BaNiZn (P4/nmm) by r2SCAN+rVV10 → formation energy -0.07 eV/atom